A Ta atom (in C8H24N4Ta; bonded to 4 N, and to 2 O of the surface) of the adsorbed product of the step O-H* + Ta(NMe2)5 → O-Ta(NMe2)4* + HNMe2 on amorphous Ta2O5 surface with OH at an areal density of 4.7 nm⁻² (0.79 nm⁻² coverage) was studied in r2SCAN on r2SCAN+rVV10 geometries (remark: one small patch, and a learned potential made the glass; the surface is metastable, as it has a lower form; the product may have lower forms), where its initial-state Bader charge of Ta (no core hole) equals 2.66 e, its QTAIM charge of Ta in the presence of the core hole, including the hole's charge equals 2.38 e and its core-hole-induced increase in the adsorbate's Bader electron count (overestimates CT) equals 0.23. Ta interstitial in a-Ru80P20 (initial guess: largest voids, structure relaxed, mean across sites) was studied in DFT (r2SCAN) (remark: a learned potential made the glass), where its Bader partial charge of tantalum at rest, not at the saddle point equals 1.47 e, its VB(Ta), relaxed site equals 12.3 Å^3, its magnetic moment of Ta at its equilibrium site equals 0 μ_B and its distance from Ta to its nearest neighbor at rest equals 2.55 Å. Ta_Ni substitutional defect in amorphous Ni60Nb40 (averaged over sites) was studied in DFT (r2SCAN) (remark: a learned potential made the glass), where its Bader charge on the Ta atom equals 0.50 e, its VB(Ta) equals 15.9 Å^3, its Ta magnetic moment equals 0 μ_B and its shortest Ta–X distance (X = any atom) equals 2.46 Å. Ta diffusing by the vacancy mechanism in AlIr in Pm-3m, #221 (occupying the Al lattice site, associated with a missing Al atom) was studied in DFT (r2SCAN), where its net atomic charge of Ta from Bader analysis, lowest-energy state equals 1.70 e, its m_Ta, lowest-energy state equals 0 μ_B, its ground-state relaxation volume equals 0.5 Å^3, its closest Ta-Ir contact in the lowest-energy structure equals 2.59 Å and its closest Ta-Al contact in the lowest-energy structure equals 3.02 Å.